formula & system & theory & remark & result \\
\hline
aluminum (110) (clean starting surface, added oxygen coverage 8.9 nm⁻²) & recoil ejection of O from the surface, kick along the outward normal to the O atom, which has 2 O-Al bonds to the surface and is outermost, 0.90 nm² cell at 0 K, one trajectory after a recoil of 11.0 eV & r2SCAN molecular dynamics & - & magnetic moment from the spin density inside the O's atomic spheres at a simulation time of 60.84 fs 1.24 μ_B; magnetic moment from the spin density inside the O's atomic spheres at a simulation time of 79.02 fs 1.31 μ_B \\
bare a-Al2O3 & recoil ejection of O from the surface, kick along the outward normal to the O atom, which has 2 O-Al bonds to the surface and is outermost, 1.11 nm² cell at 0 K, one trajectory after a recoil of 11.21 eV & r2SCAN molecular dynamics & a learned potential made the glass & magnetic moment from the spin density inside the O's atomic spheres at a simulation time of 4.73 fs 0.00 μ_B; magnetic moment from the spin density inside the O's atomic spheres at a simulation time of 10.04 fs 0.00 μ_B; magnetic moment from the spin density inside the O's atomic spheres at a simulation time of 15.4 fs 0.41 μ_B; magnetic moment from the spin density inside the O's atomic spheres at a simulation time of 23.35 fs 1.14 μ_B; magnetic moment from the spin density inside the O's atomic spheres at a simulation time of 32.5 fs 1.24 μ_B; magnetic moment from the spin density inside the O's atomic spheres at a simulation time of 44.69 fs 1.32 μ_B \\